Calculated properties

Crystal	Symmetry	Case	Functional	Remark	Result
HfZrO4	Pc	Al on Zr's site next to C on O's site, polar orthorhombic phase, Hf and Zr in alternate (001) planes, charge 0, spin 1/2, on the O site with 1 Hf and 2 Zr at a mean 2.11 Å, about C1 symmetry, nucleus: O with 2 Hf at 2.03 to 2.14 Å and 1 Zr at 2.09 Å, 2.73 Å from the atom with the most spin	PBEsol on HSE06 geometries	-	isotropic part of the ¹⁷O hyperfine tensor -9.11 MHz; ¹⁷O dipolar hyperfine coupling T (A∥ = a$_{iso}$ + 2T) -4.47 MHz; eQV_zz/h at the ¹⁷O nucleus 1.18 MHz; Voronoi atomic spin population ρ 0.031 electrons
α-quartz GeO$_2$	P3$_1$21, #152	Y at the Ge position next to the O vacancy, charge 0, spin 1/2, about C1 symmetry, nucleus: O with 2 Ge at 1.74 to 1.76 Å, 3.36 Å from the atom with the most spin	HSE06	this charge is never the stable one	isotropic part of the ¹⁷O hyperfine tensor -7.89 MHz; ¹⁷O dipolar hyperfine coupling T (A∥ = a$_{iso}$ + 2T) -2.34 MHz; eQV_zz/h at the ¹⁷O nucleus -7.51 MHz; η 0.52; Voronoi atomic spin population ρ 0.021 electrons; s contribution to the site's PAW-sphere spin magnetisation 0.001 electrons
baddeleyite-type HfO$_2$	-	La at the Hf position next to Lu at the Hf position, charge -1, spin 1/2, about C1 symmetry, nucleus: O with 1 O at 2.13 Å, 3 Hf at 2.19 to 2.21 Å and 1 Lu at 2.47 Å, 2.13 Å from the atom with the most spin	HSE06	this charge is never the stable one	isotropic part of the ¹⁷O hyperfine tensor -71.8 MHz; ¹⁷O dipolar hyperfine coupling T (A∥ = a$_{iso}$ + 2T) -64.8 MHz; eQV_zz/h at the ¹⁷O nucleus -6.04 MHz; η 0.19; Voronoi atomic spin population ρ 0.394 electrons; s contribution to the site's PAW-sphere spin magnetisation 0.011 electrons
alpha-quartz SiO2	P3221	Ga on Si's site next to interstitial Na, charge +1, spin 1/2, about C1 symmetry, nucleus: O with 2 Si at 1.60 to 1.63 Å, 2.54 Å from the atom with the most spin	r2SCAN on HSE06 geometries	HSE06, which gave the structure, may spread the hole too far; in a test radical the isotropic part was over 25% off the all-electron value	isotropic part of the ¹⁷O hyperfine tensor -15.9 MHz; ¹⁷O dipolar hyperfine coupling T (A∥ = a$_{iso}$ + 2T) -15.6 MHz
monoclinic ZrO$_2$	-	N at the O position next to Sc at the Zr position, charge -1, spin 1/2, on the O site with 4 Zr at a mean 2.21 Å, about C1 symmetry, nucleus: O with 2 Zr at 2.05 to 2.13 Å and 1 Sc at 2.07 Å, 2.64 Å from the atom with the most spin	PBEsol on HSE06 geometries	this charge is never the stable one	isotropic part of the ¹⁷O hyperfine tensor -11.4 MHz; ¹⁷O dipolar hyperfine coupling T (A∥ = a$_{iso}$ + 2T) -9.14 MHz; eQV_zz/h at the ¹⁷O nucleus 0.85 MHz; Voronoi atomic spin population ρ 0.057 electrons
Si$_2$N$_2$O	Cmc2$_1$, #36	Ni at the Si position, charge -2, spin 1, about C1 symmetry, nucleus: O with 1 Si at 1.57 Å and 1 Ni at 1.88 Å, 1.88 Å from the atom with the most spin	PBEsol on HSE06 geometries	-	isotropic part of the ¹⁷O hyperfine tensor -16.7 MHz; ¹⁷O dipolar hyperfine coupling T (A∥ = a$_{iso}$ + 2T) -3.46 MHz; eQV_zz/h at the ¹⁷O nucleus -2.46 MHz; Voronoi atomic spin population ρ 0.080 electrons
hafnon (HfSiO$_4$)	-	La at the Hf position next to interstitial H, charge +1, spin 1/2, about C1 symmetry, nucleus: O with 1 Si at 1.66 Å and 2 Hf at 2.19 to 2.30 Å, 2.24 Å from the atom with the most spin	DD-PBE0 on HSE06 geometries	the defect's images may have set the spin's place	isotropic part of the ¹⁷O hyperfine tensor -56.6 MHz; ¹⁷O dipolar hyperfine coupling T (A∥ = a$_{iso}$ + 2T) -59.2 MHz; Voronoi atomic spin population ρ 0.353 electrons
rutile TiO$_2$	P4$_2$/mnm, #136	Ir at the Ti position, charge +2, spin 3/2, about D2h symmetry, nucleus: O with 3 Ti at 1.93 to 2.00 Å, 3.5 Å from the atom with the most spin, mean of 4 alike	HSE06	-	isotropic part of the ¹⁷O hyperfine tensor -0.27 MHz; ¹⁷O dipolar hyperfine coupling T (A∥ = a$_{iso}$ + 2T) -0.56 MHz; Voronoi atomic spin population ρ 0.008 electrons; net p-electron spin within the atom's projector augmented-wave sphere 0.007 electrons
rutile SnO$_2$	P4$_2$/mnm, #136	Zn at the Sn position, charge 0, spin 1, about C2v symmetry, nucleus: O with 2 Sn at 2.14 to 2.16 Å and 1 Zn at 2.32 Å, with the most spin, mean of 2 alike	DD-PBE0 on HSE06 geometries	a lower, rearranged state exists	isotropic part of the ¹⁷O hyperfine tensor -25.1 MHz; ¹⁷O dipolar hyperfine coupling T (A∥ = a$_{iso}$ + 2T) -66.9 MHz; eQV_zz/h at the ¹⁷O nucleus -14.1 MHz; Voronoi atomic spin population ρ 0.922 electrons
ZnO	-	Ag at the Zn position next to In at the Zn position, charge +1, spin 1/2, about C1 symmetry, nucleus: O with 3 Zn at 1.93 to 1.99 Å and 1 Ag at 2.07 Å, 2.07 Å from the atom with the most spin	r2SCAN on HSE06 geometries	in a test radical the isotropic part was over 25% off the all-electron value	isotropic part of the ¹⁷O hyperfine tensor -26.2 MHz; ¹⁷O dipolar hyperfine coupling T (A∥ = a$_{iso}$ + 2T) -23.9 MHz
MgO	Fm-3m	Na on Mg's site next to Ti on Mg's site, charge 0, spin 1/2, about Cs symmetry, nucleus: O with 1 Ti at 2.07 Å and 5 Mg at 2.12 to 2.18 Å, 2.07 Å from the atom with the most spin	PBEsol on HSE06 geometries	-	isotropic part of the ¹⁷O hyperfine tensor 1.51 MHz; ¹⁷O dipolar hyperfine coupling T (A∥ = a$_{iso}$ + 2T) 0.43 MHz; eQV_zz/h at the ¹⁷O nucleus -0.37 MHz; Voronoi atomic spin population ρ 0.000 electrons
tetragonal TiSrO$_3$	-	vanadium at the Ti position, charge -1, spin 1, about C1 symmetry, nucleus: O with 1 Ti at 1.84 Å, 1 V at 2.03 Å and 2 Sr at 2.67 to 2.69 Å, 2.03 Å from the atom with the most spin	PBEsol on HSE06 geometries	some of the distortion may be the host's own	isotropic part of the ¹⁷O hyperfine tensor 3.96 MHz; ¹⁷O dipolar hyperfine coupling T (A∥ = a$_{iso}$ + 2T) 0.33 MHz; eQV_zz/h at the ¹⁷O nucleus -0.91 MHz; Voronoi atomic spin population ρ 0.019 electrons
c-In$_2$O$_3$	-	Rh at the In position, charge +2, spin 1, on the In site with 6 O at a mean 2.18 Å, about Ci symmetry, nucleus: O with 1 Rh at 1.87 Å and 3 In at 2.28 to 2.45 Å, 1.87 Å from the atom with the most spin, mean of 2 alike	r2SCAN on HSE06 geometries	in a test radical the isotropic part was over 25% off the all-electron value	isotropic part of the ¹⁷O hyperfine tensor -18.4 MHz; ¹⁷O dipolar hyperfine coupling T (A∥ = a$_{iso}$ + 2T) 12.0 MHz
θ-Al$_2$O$_3$	C2/m, #12	interstitial H next to interstitial H, charge -1, spin 1/2, about C1 symmetry, nucleus: O with 4 Al at 1.83 to 2.01 Å, 2.24 Å from the atom with the most spin	PBEsol on HSE06 geometries	this charge is never the stable one	isotropic part of the ¹⁷O hyperfine tensor -26.3 MHz; ¹⁷O dipolar hyperfine coupling T (A∥ = a$_{iso}$ + 2T) -5.37 MHz; eQV_zz/h at the ¹⁷O nucleus -0.94 MHz; Voronoi atomic spin population ρ 0.033 electrons
cubic Y$_2$O$_3$	Ia$\bar{3}$, #206	Ni at the Y position, charge -2, spin 1/2, on the Y site with 6 O at a mean 2.28 Å, about C1 symmetry, nucleus: O with 1 Ni at 2.01 Å and 3 Y at 2.21 to 2.31 Å, 2.01 Å from the atom with the most spin	PBEsol on HSE06 geometries	-	isotropic part of the ¹⁷O hyperfine tensor -0.79 MHz; ¹⁷O dipolar hyperfine coupling T (A∥ = a$_{iso}$ + 2T) -4.79 MHz; eQV_zz/h at the ¹⁷O nucleus -2.99 MHz; Voronoi atomic spin population ρ 0.025 electrons
ZnGaInO$_4$	P2/m, #10	vanadium at the Ga position, Ga and Zn ordered in rows, charge 0, spin 1, about Cs symmetry, nucleus: O with 1 V at 1.89 Å, 2 Zn at 1.98 Å and 1 Ga at 2.15 Å, 1.89 Å from the atom with the most spin	PBEsol on HSE06 geometries	-	isotropic part of the ¹⁷O hyperfine tensor 1.32 MHz; ¹⁷O dipolar hyperfine coupling T (A∥ = a$_{iso}$ + 2T) -2.44 MHz; eQV_zz/h at the ¹⁷O nucleus 2.44 MHz; Voronoi atomic spin population ρ 0.012 electrons